Simulation summary

r2SCAN+U gives the (100) facet of Mg3NiO4 (space group Pm-3m, no. 221) a surface energy γ of 1.12 J m-2.
r2SCAN meta-GGA gives the (001) facet of scheelite-type SrZnF4 a surface energy γ of 0.54 J m-2.
r2SCAN meta-GGA gives the (112) facet of Mg4In3 (space group Immm, no. 71) a surface energy γ of 0.59 J m-2.
r2SCAN+rVV10 gives the (100) facet of AgZnGaSe3 (space group Cm, no. 8) (remark: may be polar) a surface energy γ of 0.62 J m-2.
r2SCAN meta-GGA gives the (100) facet of BaTi2O5 (BT2) (space group Pnma, no. 62) a surface energy γ of 0.80 J m-2.
r2SCAN meta-GGA predicts that the (21-32) facet of Nb5Ge3C (space group P63/mcm, no. 193) has a surface energy γ of 2.17 J m-2.
r2SCAN meta-GGA gives the (20-21) facet of Mo4GaAlC2 (space group P-6m2, no. 187) a surface energy γ of 1.96 J m-2.
r2SCAN meta-GGA gives the (100) facet of Mn6FeCo5 (space group Immm, no. 71) a surface energy γ of 2.37 J m-2.
r2SCAN meta-GGA gives the (11-2) facet of TlAg(SeO4)2 (space group C2/m, no. 12) a surface energy γ of 0.37 J m-2.
r2SCAN meta-GGA predicts that the (10-12) facet of MnFe2Co3 (space group P-3m1, no. 164) has a surface energy γ of 2.71 J m-2.
r2SCAN meta-GGA gives the (110) facet of cubic hafnium(IV) oxide (remark: perhaps lowered by a distortion) a surface energy γ of 1.38 J m-2.
r2SCAN meta-GGA gives the (001) facet of TlYTe4 (space group P4/nbm, no. 125) (remark: may be polar) a surface energy γ of 0.33 J m-2.
r2SCAN+rVV10 gives the (210) facet of orthorhombic tungsten(VI) fluoride a surface energy γ of 0.12 J m-2.
r2SCAN meta-GGA gives the (001) surface of TcFe6Ge (space group Cmmm) a surface energy γ of 1.95 J m-2.
GGA-PBEsol gives the (110) facet of A15 Mo3Ir a surface energy γ of 3.23 J m-2.
r2SCAN meta-GGA predicts that the (010) facet of Hf2CuGa3 (space group Cm, no. 8) has a surface energy γ of 1.73 J m-2.